First-principles data

bare Mo(110) surface, ordered monolayer of the carboxylic acid C9H18O2 (R-COOH → RCOO* + ½ H2, R = octyl), grafting density 3.58 molecules/nm², 1 per simulation cell | rev-vdW-DF2 (remark: this kind of calculation missed its lab check; a carboxylate has bent over, and binds through its carbon too) | monolayer thickness (from the uncoated surface's top atom to the molecules', not counting H): 8.4 Å
bare W(110) surface, ordered monolayer of the thiol C2H6S (R-SH → RS* + ½ H2, R = ethyl), grafting density 4.04 molecules/nm², 2 per simulation cell | rev-vdW-DF2 (remark: this kind of calculation missed its lab check) | monolayer thickness (from the uncoated surface's top atom to the molecules', not counting H): 3.8 Å
α-Al$_2$O$_3$ (surface orientation (0001), no adsorbates), ordered monolayer of the thiol C6HF5S (R-SH → RS* + H*, R = pentafluorophenyl, H* on a surface anion), grafting density 3.41 molecules/nm², 2 per simulation cell | rev-vdW-DF2 (remark: this kind of calculation missed its lab check) | monolayer thickness (from the uncoated surface's top atom to the molecules', not counting H): 6.5 Å
bare Cu(111) surface, ordered monolayer of the thiol C12H26S (R-SH → RS* + ½ H2, R = dodecyl), grafting density 4.55 molecules/nm², 1 per simulation cell | rev-vdW-DF2 (remark: this kind of calculation missed its lab check; without the metal adatoms that real thiolates bind) | monolayer thickness (from the uncoated surface's top atom to the molecules', not counting H): 14.2 Å
bare monoclinic HfO2(-111), ordered monolayer of the carboxylic acid C13H23F3O2 (R-COOH → RCOO* + H*, R = 12,12,12-trifluorododecyl, H* on a surface anion), 2.29 molecules per nm², 1 per cell | rev-vdW-DF2 (remark: this kind of calculation missed its lab check) | monolayer thickness (from the uncoated surface's top atom to the molecules', not counting H): 8.8 Å
pristine Cu$_2$O(111), ordered monolayer of the sulfonic acid C12H26O3S (R-SO3H → RSO3* + H*, R = dodecyl, H* on a surface anion), grafting density 4.84 molecules/nm², 3 per simulation cell | rev-vdW-DF2 (remark: this kind of calculation missed its lab check; a non-stoichiometric surface may be more stable; not every molecule is bonded to the surface; protons moved, so the layer isn't quite the equation's product; includes a rearrangement of the surface) | monolayer thickness (from the uncoated surface's top atom to the molecules', not counting H): 15.8 Å
bare Co(0001) surface, ordered monolayer of the phosphonic acid C8H19O3P (R-PO(OH)2 → RPO3H* + ½ H2, R = octyl), grafting density 3.81 molecules/nm², 1 per simulation cell | rev-vdW-DF2 (remark: this kind of calculation missed its lab check) | monolayer thickness (from the uncoated surface's top atom to the molecules', not counting H): 9.7 Å
pristine TiN(100), ordered monolayer of the carboxylic acid C13H10O2 (R-COOH → RCOO* + ½ H2, R = biphenyl-4-yl), grafting density 3.74 molecules/nm², 1 per simulation cell | rev-vdW-DF2 (remark: this kind of calculation missed its lab check) | monolayer thickness (from the uncoated surface's top atom to the molecules', not counting H): 10.5 Å
bare (101) surface of anatase TiO$_2$, ordered monolayer of the thiol C12H23F3S (R-SH → RS* + H*, R = 12,12,12-trifluorododecyl, H* on a surface anion), grafting density 2.58 molecules/nm², 1 per simulation cell | rev-vdW-DF2 (remark: this kind of calculation missed its lab check; protons moved, so the layer isn't quite the equation's product) | monolayer thickness (from the uncoated surface's top atom to the molecules', not counting H): 9.6 Å
bare Ru(0001) surface, ordered monolayer of the phosphonic acid C10H6F17O3P (R-PO(OH)2 → RPO3* + H2, R = 1H,1H,2H,2H-perfluorodecyl), grafting density 2.27 molecules/nm², 1 per simulation cell | rev-vdW-DF2 (remark: this kind of calculation missed its lab check) | monolayer thickness (from the uncoated surface's top atom to the molecules', not counting H): 11.7 Å
(0001) face of α-quartz (SiO$_2$) carrying 9.7 geminal silanol groups per square nanometre, ordered monolayer of the aminosilane C16H37NSi (O-H* + R-SiMe2(NMe2) → O-SiMe2R* + HNMe2, R = dodecyl), grafting density 3.25 molecules/nm², 2 per simulation cell | rev-vdW-DF2 (remark: this kind of calculation missed its lab check) | monolayer thickness (from the uncoated surface's top atom to the molecules', not counting H): 12.0 Å